Computed values

compound & system & method & remark & result \\
\hline
Al substituting for Mo at the (114)[1-10] symmetric tilt grain boundary in C11b MoSi2 & substituting for Mo 2.6 Å from the boundary plane, one solute atom per 0.81 nm² & r²SCAN & not checked against measurements & segregation energy from a substitutional site in bulk MoSi2 (negative if bound) -0.86 eV \\
Cu in place of Si at the coincidence heterointerface of tetragonal MoSi$_{2}$(110) and Si-terminated zinc-blende (3C) SiC(111) & substituting on the most compressed Si site, one solute atom per 0.71 nm², matched at 4:9 surface cells, rotated by 0.1°, SiC strained by -2% and -2.3% & r²SCAN & not checked against measurements; an idealized interface, with no sites tried inside the SiC & segregation energy from a substitutional site in bulk MoSi2 (negative if bound) 0.88 eV \\
manganese substituted on an Mo site at the coincidence interface of tetragonal MoSi$_{2}$(110) with titanium(0001) & one solute atom per 0.71 nm², matched at 4:9 surface cells, rotated by 0.1°, Ti strained by 2.8% and 2.5% & GGA-PBEsol & not checked against measurements; an idealized interface, with no sites tried inside the Ti & segregation energy from a substitutional site in bulk MoSi2 (negative if bound) (most stable site) -0.81 eV \\